Calculated properties

* hydrogenated a-C containing 36 atom % H (C96H54 supercell), one Ne atom, at one cell's lowest site, centred 2.69 Å from the nearest atom of the undisturbed glass, closest contact Ne to H 2.70 Å: r2SCAN on r2SCAN+rVV10 geometries (remark: not checked against measurements; the glass is a bond-switching model) solution energy (from the free gas, negative if bound) -0.06 eV
* BPSG with an atomic ratio B:P:Si = 3:2:14 (modeled as Si28B6P4O75), one CH4 molecule, at one cell's lowest site, centred 2.91 Å from the nearest atom of the undisturbed glass, closest contact H to O 2.40 Å: rev-vdW-DF2 on r2SCAN+rVV10 geometries (remark: not checked against measurements; the glass is a bond-switching model) solution energy (from the free gas, negative if bound) -0.28 eV
* nickel monoaluminide (Pm-3m), Cu_Ni defect, rich limits set by the pure elements or spontaneous vacancies, ignoring other compounds: optB86b-vdW on r2SCAN geometries (remark: not checked against measurements) solution energy (Ni-rich, Cu from bulk Cu) 0.80 eV, solution energy (Al-rich, Cu from bulk Cu) -0.26 eV
* Co interstitial in a-SiO2, charge +3, Fermi level at mid-gap, mean over cells' lowest sites: r2SCAN+rVV10 on r2SCAN geometries (remark: not checked against measurements; a learned potential made the glass; charge or spin leaves the guest in some cells) solution energy (against bulk Co) 8.01 eV, solution energy (against a free Co atom) 3.11 eV
* extra Sn atom in OSG (SiCOH) in which one quarter of the bridges are CH2, charge +2, Fermi level at mid-gap, mean over cells' lowest sites: r2SCAN+rVV10 on r2SCAN geometries (remark: not checked against measurements; the glass is a bond-switching model) solution energy (against bulk Sn) 3.89 eV, solution energy (against a free Sn atom) 0.51 eV
* Ru interstitial in a-AlN, charge 0, mean over cells' lowest sites: r2SCAN (remark: not checked against measurements; a learned potential made the glass) solution energy (against bulk Ru) 2.79 eV, solution energy (against a free Ru atom) -3.49 eV
* titanium nitride (Fm-3m), Au_Ti defect: RPBE on r2SCAN geometries (remark: not checked against measurements) solution energy (against bulk Au and bulk Ti) 7.93 eV
* an extra Li atom in hydrogenated amorphous silicon, with 10% H, charge +1, Fermi level at mid-gap, mean over cells' lowest sites: r2SCAN+rVV10 on r2SCAN geometries (remark: not checked against measurements; a learned potential made the glass; the glass settled further in some cells) solution energy (against bulk Li) -0.94 eV, solution energy (against a free Li atom) -2.56 eV
* SiO2 in a low-density amorphous state, one CH4 molecule, at one cell's lowest site, centred 3.5 Å from the nearest atom of the undisturbed glass, closest contact H to O 2.76 Å: r2SCAN on r2SCAN+rVV10 geometries (remark: not checked against measurements; the glass is a bond-switching model) solution energy (from the free gas, negative if bound) -0.10 eV
* cobalt monosilicide (P2_13), F bound to the Co vacancy, F next to 1 Si, including the vacancy's formation, F taken from HF with release of H2, removed Co referred to the pure element: RPBE on rescaled r2SCAN geometries (remark: not checked against measurements) solution energy (without zero-point energy) 4.26 eV, solution energy (with zero-point energy from r2SCAN) 4.20 eV
* WC (P-6m2), interstitial Mn: PBEsol on r2SCAN geometries (remark: not checked against measurements) solution energy (against bulk Mn) 6.51 eV
* copper dialuminide (I4/mcm), S bound to the Al vacancy, S next to 4 Al and 2 Cu, including the vacancy's formation, S taken from H2S with release of H2, removed Al referred to the pure element: r2SCAN+rVV10 on rescaled r2SCAN geometries (remark: not checked against measurements) solution energy (without zero-point energy) 0.52 eV, solution energy (with zero-point energy from r2SCAN) 0.43 eV
* titanium trialuminide (I4/mmm), La_Ti defect, rich limits set by the pure elements or spontaneous vacancies, ignoring other compounds: optB86b-vdW on r2SCAN geometries (remark: not checked against measurements) solution energy (Ti-rich, La from bulk La) 2.44 eV, solution energy (Al-rich, La from bulk La) 0.83 eV
* La interstitial in a-SiO2, charge +2, Fermi level at mid-gap, mean over cells' lowest sites: HSE06 on r2SCAN geometries (remark: not checked against measurements; a learned potential made the glass; charge or spin leaves the guest in some cells) solution energy (against a free La atom) -4.87 eV
* AlTiN2 (I4_1/amd), Mn_Al defect, an ordered alloy: PBEsol on r2SCAN geometries (remark: not checked against measurements) solution energy (against bulk Mn and bulk Al) 1.90 eV
* an extra Be atom in amorphous Ta2N, relaxed from the largest voids, mean over sites: RPBE on r2SCAN geometries (remark: not checked against measurements; a learned potential made the glass; the glass settled further at some sites) solution energy (against bulk Be) -0.18 eV
* an extra Sn atom in amorphous SiOₓ with x = 1.5, charge +1, Fermi level at mid-gap, mean over cells' lowest sites: r2SCAN (remark: not checked against measurements; the glass is a bond-switching model) solution energy (against bulk Sn) 2.70 eV, solution energy (against a free Sn atom) -0.43 eV
* cobalt disilicide (Fm-3m), Au_i defect: optB86b-vdW on r2SCAN geometries (remark: not checked against measurements; a lower, disordered structure isn't counted; it pushes an atom of Co off its site) solution energy (against bulk Au) 1.54 eV
* an extra Mo atom in amorphous Ga2O3, charge +5, Fermi level at mid-gap, mean over cells' lowest sites: r2SCAN (remark: not checked against measurements; a learned potential made the glass) solution energy (against bulk Mo) -1.42 eV, solution energy (against a free Mo atom) -7.03 eV
* molybdenum disilicide (I4/mmm), Ti_Mo defect, rich limits set by the pure elements or spontaneous vacancies, ignoring other compounds: optB86b-vdW on r2SCAN geometries (remark: not checked against measurements; may not be converged with the cell's size) solution energy (Mo-rich, Ti from bulk Ti) 0.23 eV, solution energy (Si-rich, Ti from bulk Ti) -1.15 eV
* extra Ru atom in amorphous phosphosilicate with eight Si per P, charge +2, Fermi level at mid-gap, mean over cells' lowest sites: r2SCAN (remark: not checked against measurements; the glass is a bond-switching model) solution energy (against bulk Ru) 5.60 eV, solution energy (against a free Ru atom) -0.68 eV
* organosilicate glass (SiCOH) in porous form (methyl:Si = 2:3, cell formula Si27C18O45H54), one N2 molecule, at one cell's lowest site, centred 2.84 Å from the nearest atom of the undisturbed glass, closest contact N to H 2.73 Å: PBE0-D3(BJ) on r2SCAN+rVV10 geometries (remark: not checked against measurements; the glass is a bond-switching model) solution energy (from the free gas, negative if bound) -0.21 eV
* Pb interstitial in a-SiO2, charge 0, mean over cells' lowest sites: HSE06 on r2SCAN geometries (remark: not checked against measurements; a learned potential made the glass) solution energy (against a free Pb atom) -0.11 eV
* hydrogenated amorphous silicon-carbon alloy (a-SiC:H) with 42 at.% H (model composition Si40C44H60), one Xe atom, at one cell's lowest site, centred 2.51 Å from the nearest atom of the undisturbed glass, closest contact Xe to H 2.63 Å: rev-vdW-DF2 on r2SCAN+rVV10 geometries (remark: not checked against measurements; the glass is a bond-switching model) solution energy (from the free gas, negative if bound) 0.13 eV
* titanium disilicide (Fddd), H bound to the Ti vacancy, H next to 2 Si and 1 Ti, including the vacancy's formation, H taken from H2 gas, removed Ti referred to the pure element: r2SCAN+rVV10 on rescaled r2SCAN geometries (remark: not checked against measurements) solution energy (without zero-point energy) 4.51 eV, solution energy (with zero-point energy from r2SCAN) 4.55 eV
* tantalum (Im-3m), Cu_i defect: optB86b-vdW on r2SCAN geometries (remark: not checked against measurements) solution energy (against bulk Cu) 3.71 eV
* amorphous silicon oxyfluoride (SiOF) whose F atomic fraction is 7% (represented by Si36F8O68), one Ne atom, at one cell's lowest site, centred 2.92 Å from the nearest atom of the undisturbed glass, closest contact Ne to O 2.94 Å: rev-vdW-DF2 on r2SCAN+rVV10 geometries (remark: not checked against measurements; the glass is a bond-switching model) solution energy (from the free gas, negative if bound) -0.09 eV
* Cu interstitial in a-Sc2O3, charge -1, Fermi level at mid-gap, mean over cells' lowest sites: PBEsol on r2SCAN geometries (remark: not checked against measurements; a learned potential made the glass) solution energy (against bulk Cu) 3.25 eV, solution energy (against a free Cu atom) -0.82 eV
* Ru (P63/mmc), Cu on Ru's site: RPBE on r2SCAN geometries (remark: not checked against measurements) solution energy (against bulk Cu) 0.89 eV
* ZrB2 (P6/mmm), interstitial Al: optB86b-vdW on r2SCAN geometries (remark: not checked against measurements; may not be converged with the cell's size; it pushes an atom of B off its site) solution energy (against bulk Al) 7.96 eV
* tantalum disilicide (P6_222), Ge_Si defect, rich limits set by the pure elements or spontaneous vacancies, ignoring other compounds: r2SCAN (remark: not checked against measurements) solution energy (Ta-rich, Ge from bulk Ge) -0.17 eV, solution energy (Si-rich, Ge from bulk Ge) 0.51 eV
* molybdenum (Im-3m), Ag_Mo defect: optB86b-vdW on r2SCAN geometries (remark: not checked against measurements) solution energy (against bulk Ag) 1.83 eV